Calculated properties

Task: estimate the LDA result for EuHgPb (space group P6_3mc, No. 186).
Answer: net magnetic moment μ 2.33 Bohr magnetons per atom

Task: estimate the r2SCAN result for CoAl2Si2 (space group C2/m, No. 12).
Answer: DOS near EF (about ±0.2 eV) 0.269 states/eV per atom